AM05 run on Ge2SnSSe2 (P-3m1) finished: average volume per atom = 22.8 Å³/atom